{"formula": "Ge", "sg": "P43212", "case": "Te_{Ge} (site 2 of 2), with 4.17% tellurium", "xc": "DFT-r2SCAN", "lattice constant a [Å]": 6.033, "lattice constant c [Å]": 7.147, "mean distance from the doped site to its 4 nearest neighbours [Å]": 2.882, "change in volume per atom [%]": 3.481}
{"formula": "Fe7InN2", "sg": "Fm-3m", "case": "Ga_{In}, 1/4 substitution", "xc": "DFT-r2SCAN", "lattice constant a [Å]": 7.664, "mean distance from the doped site to its 12 nearest neighbours [Å]": 2.665, "change in volume per atom [%]": -1.024}
{"formula": "Ca2SnO4", "sg": "Pbam", "case": "Au_{Sn}, 1/4 substitution", "xc": "DFT-r2SCAN", "lattice constant a [Å]": 5.767, "lattice constant b [Å]": 9.626, "lattice constant c [Å]": 3.290, "mean distance from the doped site to its 6 nearest neighbours [Å]": 2.155, "change in volume per atom [%]": 0.188}
{"formula": "Nb3Si2", "sg": "P4/mbm", "case": "Ag_{Si}, 1/12 substitution", "xc": "DFT-r2SCAN", "lattice constant a [Å]": 6.770, "lattice constant c [Å]": 3.505, "mean distance from the doped site to its 9 nearest neighbours [Å]": 2.714, "change in volume per atom [%]": 1.167}
{"formula": "D022 TaAl3", "case": "Be_{Al} (site 1 of 2), 1/27 substitution", "xc": "DFT-r2SCAN", "lattice constant a [Å]": 3.818, "lattice constant c [Å]": 8.509, "mean distance from the doped site to its 12 nearest neighbours [Å]": 2.774, "change in volume per atom [%]": -0.851}
{"formula": "Ga4C3", "sg": "C2/m", "xc": "DFT-r2SCAN", "remark": "doubtful: two programs disagree under PBEsol", "lattice constant a [Å]": 5.846, "mean distance to the nearest neighbour [Å]": 2.010, "mean distance from Ga to its 4 nearest neighbours [Å]": 2.118}
{"formula": "tetragonal CsO2", "sg": "I4/mmm", "case": "Rb substituting for Cs, 1 in 8", "xc": "DFT-r2SCAN", "lattice constant a [Å]": 4.340, "lattice constant c [Å]": 7.207, "mean distance from the doped site to its 10 nearest neighbours [Å]": 3.016, "change in volume per atom [%]": -2.013}
{"formula": "Mg5In", "sg": "C2/m", "case": "Ca substituting for Mg (site 3 of 3), 1 in 45", "xc": "DFT-r2SCAN", "lattice constant a [Å]": 13.27, "lattice constant b [Å]": 4.515, "lattice constant c [Å]": 4.539, "mean distance from the doped site to its 12 nearest neighbours [Å]": 3.269, "change in volume per atom [%]": 1.200}
{"formula": "CeCoSi2", "sg": "Cmcm", "xc": "DFT-r2SCAN", "lattice constant a [Å]": 4.054, "lattice constant b [Å]": 16.36, "lattice constant c [Å]": 4.007}
{"formula": "ScIrBi", "sg": "F-43m", "xc": "DFT-r2SCAN", "lattice constant a [Å]": 6.449}
{"formula": "Hf3TiAs4", "sg": "P3m1", "xc": "DFT-r2SCAN", "lattice constant a [Å]": 3.760, "lattice constant c [Å]": 12.52}
{"formula": "PbVO3", "sg": "P4mm", "xc": "DFT-r2SCAN", "lattice constant a [Å]": 3.786, "experiment": "a = 3.804, c = 4.677 Å (tetragonal perovskite, neutron powder diffraction)"}
{"formula": "Mg3Zn2", "sg": "C2/m", "case": "Cd_{Zn}, 1/12 substitution", "xc": "DFT-r2SCAN", "lattice constant a [Å]": 8.975, "lattice constant b [Å]": 5.551, "lattice constant c [Å]": 4.470, "mean distance from the doped site to its 10 nearest neighbours [Å]": 2.946, "change in volume per atom [%]": 1.482}
{"formula": "D03 Fe3Ga", "sg": "Fm-3m", "case": "Ge_{Ga}, 1/8 substitution", "xc": "DFT-r2SCAN", "lattice constant a [Å]": 5.788, "mean distance from the doped site to its 8 nearest neighbours [Å]": 2.501, "change in volume per atom [%]": -0.338}
{"formula": "B20 NiSi", "sg": "P213", "case": "In substituting for Ni, 1 in 16", "xc": "DFT-r2SCAN", "lattice constant a [Å]": 4.618, "mean distance from the doped site to its 7 nearest neighbours [Å]": 2.736, "change in volume per atom [%]": 8.120}
{"formula": "MgZn7O8", "sg": "R3m", "case": "Sn_{Zn} (site 4 of 7), 1/21 substitution", "xc": "DFT-r2SCAN", "lattice constant a [Å]": 3.235, "lattice constant c [Å]": 63.72, "mean distance from the doped site to its 4 nearest neighbours [Å]": 2.202, "change in volume per atom [%]": 1.990}
{"formula": "rock-salt LaN", "sg": "Fm-3m", "xc": "DFT-r2SCAN", "lattice constant a [Å]": 5.300, "density [g/cm³]": 6.822, "mean distance to the nearest neighbour [Å]": 2.650, "mean distance from N to its 6 nearest neighbours [Å]": 2.650, "experiment": "a = 5.3 Å (NaCl type), density 6.73 g/cm³"}
{"formula": "tetragonal PtS", "case": "Ge_{S}, 1/16 substitution", "xc": "DFT-r2SCAN", "lattice constant a [Å]": 3.483, "lattice constant c [Å]": 6.197, "mean distance from the doped site to its 4 nearest neighbours [Å]": 2.383, "change in volume per atom [%]": 0.711}
{"formula": "MgRhSb", "sg": "F-43m", "xc": "DFT-r2SCAN", "lattice constant a [Å]": 6.202}
{"formula": "Ta3W4Cr", "sg": "P4/mmm", "xc": "DFT-r2SCAN", "lattice constant a [Å]": 3.175, "lattice constant c [Å]": 12.72, "density [g/cm³]": 17.22, "mean distance to the nearest neighbour [Å]": 2.732, "shortest distance between two atoms [Å]": 2.674}
{"formula": "Ta3NbRu4", "sg": "P4/mmm", "case": "Pt_{Ru} (site 4 of 4), with 6.25% platinum", "xc": "DFT-r2SCAN", "lattice constant a [Å]": 3.031, "lattice constant c [Å]": 27.65, "mean distance from the doped site to its 13 nearest neighbours [Å]": 2.933, "change in volume per atom [%]": 0.317}
{"formula": "Hf2PdAu3", "sg": "P4mm", "xc": "DFT-r2SCAN", "lattice constant a [Å]": 3.522, "lattice constant c [Å]": 8.668}
{"formula": "tetragonal SnO", "case": "Ag_{Sn}, 1/16 substitution", "xc": "r2SCAN+rVV10", "lattice constant a [Å]": 3.771, "lattice constant c [Å]": 4.683, "mean distance from the doped site to its 4 nearest neighbours [Å]": 2.464, "change in volume per atom [%]": -2.852}
{"formula": "BaSn2Ge2", "sg": "I4/mmm", "case": "Sr_{Ba}, 1/5 substitution", "xc": "DFT-r2SCAN", "lattice constant a [Å]": 5.038, "lattice constant c [Å]": 11.19, "mean distance from the doped site to its 16 nearest neighbours [Å]": 3.779, "change in volume per atom [%]": -0.687}
{"formula": "GeSb2Te4", "sg": "R-3m", "case": "I_{Te} (next to 3 Ge and 3 Te), with 25% iodine and +1.5% equibiaxial strain parallel to (0001) in the ordered crystal's frame", "xc": "DFT-PBEsol", "lattice constant a [Å]": 4.309, "lattice constant c [Å]": 39.51, "mean distance from the doped site to its 6 nearest neighbours [Å]": 3.344, "change in volume per atom [%]": 3.700}
{"formula": "Pt2Se3Te", "sg": "P3m1", "xc": "r2SCAN+D3(BJ)", "lattice constant a [Å]": 3.819, "lattice constant c [Å]": 20.58}
{"formula": "HfTiAl2", "sg": "P4/mmm", "case": "Na_{Hf}, 1/8 substitution", "xc": "DFT-r2SCAN", "lattice constant a [Å]": 4.110, "lattice constant c [Å]": 4.130, "mean distance from the doped site to its 12 nearest neighbours [Å]": 2.934, "change in volume per atom [%]": 0.437}
{"formula": "K2TiBr4I2", "sg": "C2/m", "case": "Zr substituting for Ti, 1 in 4", "xc": "DFT-r2SCAN", "lattice constant a [Å]": 13.32, "lattice constant b [Å]": 7.501, "lattice constant c [Å]": 7.699, "mean distance from the doped site to its 6 nearest neighbours [Å]": 2.715, "change in volume per atom [%]": 1.632}
{"formula": "Ti4NbMo3C4", "sg": "R3m", "xc": "DFT-r2SCAN", "lattice constant a [Å]": 5.989, "lattice constant c [Å]": 14.95}
{"formula": "Ca2PdZn7", "sg": "C222", "case": "Sr substituting for Ca, 1 in 6", "xc": "DFT-r2SCAN", "lattice constant a [Å]": 5.817, "lattice constant b [Å]": 5.895, "lattice constant c [Å]": 10.88, "mean distance from the doped site to its 16 nearest neighbours [Å]": 3.337, "change in volume per atom [%]": 1.407}
{"formula": "Mg2B", "sg": "C2/m", "case": "C substituting for B, 1 in 18", "xc": "DFT-r2SCAN", "lattice constant a [Å]": 5.416, "lattice constant b [Å]": 3.129, "lattice constant c [Å]": 11.20, "mean distance from the doped site to its 3 nearest neighbours [Å]": 1.742, "change in volume per atom [%]": -0.954}
{"formula": "In6GaP5As2", "sg": "Cm", "case": "Te_{As} (site 1 of 2), 1/6 substitution", "xc": "DFT-r2SCAN", "lattice constant a [Å]": 7.267, "lattice constant b [Å]": 4.196, "lattice constant c [Å]": 24.22, "mean distance from the doped site to its 4 nearest neighbours [Å]": 2.869, "change in volume per atom [%]": 2.000}